Calculations on a C_3≡Si• defect near the interface of SiO2 on the polar faces of 4H-SiC (0.8 Å into the 4H-SiC from interface 1, the Si face, (0001), of 4H-SiC against SiO2, total charge +1, reaction: Si-H + H on an anion → bare Si + H2) with HSE06 + transition-state theory with a kT/h prefactor (remark: one path at one site in one model; the H2 is bound to the site; this method missed its lab check) yield a log10 of the zero-point-corrected forward rate per second (at 125 °C) of 3.8, a log10 of the zero-point-corrected forward rate per second (at 400 °C) of 7.7, a log10 of the zero-point-corrected reverse rate per second (at 125 °C) of 9.6 and a log10 of the zero-point-corrected reverse rate per second (at 400 °C) of 11.2.